Computed values

Task: estimate the GGA-PBE result for the (010) surface of AlBN2 [Cm] (6.7 Å film).
Answer: ionization potential 4.81 eV

Task: estimate the GGA-PBEsol result for a neutral vacant sulfur site in a sheet of SSeW (36-atom cell) (remark: doubtful).
Answer: ionization potential 5.79 eV

Task: estimate the PBE+D3 result for the (11-20) surface of MgZnTe2 [P3m1] (4.4 Å film).
Answer: ionization potential 5.76 eV

In experiments on SiO2 (amorphous), the ionisation energy is 9.4 eV.
Q: What does RPBE give for the alpha-quartz silicon(IV) oxide(0001) surface (7.3 Å film)?
A: The ionization potential is 8.34 eV.

Task: estimate the GGA-PBEsol result for the alpha-quartz beryllium difluoride(0001) surface [P3121] (7.0 Å film).
Answer: ionization potential 9.66 eV

Task: estimate the GGA-PBEsol result for the (11-20) surface of TlYS2 [R-3m] (5.9 Å film).
Answer: ionization potential 4.22 eV

Q: What does r2SCAN meta-GGA give for a sheet of Bi3SbTe6 [Cm] (3 layers) (remark: doubtful)?
A: The ionization potential is 4.98 eV.

Q: What does HSE06@PBE give for a sheet of gamma-InSe [R3m] (1 layer)?
A: The ionization potential is 6.45 eV.

In the lab, SnO2 (P42/mnm) shows an ionisation energy of 7.9 eV (valence band maximum relative to vacuum).
Q: What does r2SCAN meta-GGA give for the alpha-PbO2-type tin(IV) oxide(001) surface [Pbcn] (10.5 Å film)?
A: The ionization potential is 7.55 eV.

Q: What does DFT-LDA give for a sheet of ordered In0.75Ga0.25Se0.75S0.25 [Pm] (2 layers) (remark: doubtful)?
A: The ionization potential is 5.83 eV.

Q: What does HSE06@PBE give for a neutral vacant selenium site (site 1 of 4) in a sheet of BiSb3Se4Te2 (20-atom cell)?
A: The ionization potential is 4.78 eV.

Q: What does HSE06@PBE give for a (100) film of hafnium(IV) oxide (HfO2) (about 10 Å thick, with Se for the outermost O)?
A: The ionization potential is 5.72 eV.